Computed values

| crystal | space group | case | functional | remark | result |
|---|---|---|---|---|---|
| Sn5GeC4 | Imm2 | - | HSE06 | - | average DOS within approximately ±0.4 eV of the Fermi level 0.063 states/eV per atom |
| In<sub>4</sub>GeSb<sub>2</sub>Te | I-42m, no. 121 | - | optB88-vdW | - | computed energy band gap 0.00 eV |
| barium tantalum ruthenium arsenide (BaTaRuAs<sub>2</sub>) | I-4m2, no. 119 | - | r2SCAN | - | basal-plane ρ<sub>e</sub>-ph at 300 K 62.25 uOhm cm; c-axis electron-phonon resistivity at 300 K 539.4 uOhm cm; total EPC strength λ 0.734; conduction-electron mean free path at 300 K 2.754 nm |
| lanthanum tantalate | I4<sub>1</sub>/a, no. 88 | biaxial ε<sub>∥</sub> = +2.4%, (001) plane | r2SCAN | - | lowest ω<sub>opt</sub>(Γ) (< 0 if imaginary) 79.26 cm⁻¹ |
| K<sub>2</sub>ZrBr<sub>5</sub>I | I4mm, no. 107 | - | PBEsol | - | mean clamped-ion dielectric constant 3.784; n<sub>avg</sub> (long-wavelength limit, mean over directions) 1.945; signed birefringence (n<sub>ε</sub> − n<sub>ω</sub>) 0.033 |
| thallium zinc fluoride (TlZnF<sub>3</sub>) | Pm-3m, no. 221 | - | TASK | - | computed smallest valence-to-conduction band gap at the same k-point 6.074 eV |
| ZrSi<sub>2</sub>CGe<sub>2</sub> | Imm2, no. 44 | - | AM05 | - | average DOS within approximately ±0.2 eV of the Fermi level 0.338 states/eV per atom |
| CsK2Br3 | Immm | - | PBEsol | without LO-TO splitting | highest phonon wavenumber at q = 0 (without LO–TO splitting) 118 cm⁻¹ |
| iridium indium boride (Ir<sub>2</sub>In<sub>2</sub>B) | Immm, no. 71 | - | PBEsol | - | average DOS within approximately ±0.2 eV of the Fermi level 0.322 states/eV per atom; G<sub>VRH</sub> 70.72 GPa; VRH Young's modulus 186.2 GPa; ν (Hill average) 0.316; longitudinal wave velocity of the polycrystalline aggregate 4.458 km/s; transverse wave speed c<sub>T</sub> in a polycrystalline solid 2.312 km/s |
| InGaB2Sb4 | Amm2 | - | r2SCAN | - | V/N 24.6 Å3/atom |
| scandium indium nitride (Sc<sub>4</sub>In<sub>3</sub>N<sub>7</sub>) | R3m, no. 160 | -1.5% [0001] uniaxial strain | BEEF-vdW | - | E<sub>strain</sub> 2.857 meV per atom; σ<sub>uniaxial</sub> (tensile > 0) -4.799 GPa |
| CaMgYZn | P4mm | - | LDA | - | V/N 24.4 Å3/atom |
| alpha′-gallium(III) sulfide | Cc, no. 9 | [010] axis strained by -1.5%, remaining dimensions unchanged | r2SCAN | - | E<sub>strain</sub> 1.038 meV per atom; σ<sub>uniaxial</sub> (tensile > 0) -1.025 GPa |
| Mo2Zn | P-3m1 | - | PBEsol+DMFT | - | computed energy band gap 0.00 eV |
| BaPdSi3 | I4mm | - | PBEsol | - | V/N 19.3 Å3/atom |
| intermetallic Ru<sub>2</sub>Ni | C2/c, no. 15 | - | r2SCAN | - | unit cell dimension a 7.850 Å; b 4.537 Å; c lattice constant 5.034 Å; mass density 11.52 g/cc; average nearest-neighbor distance 2.558 Å; lattice parameter β (conventional cell) 123.0 ° |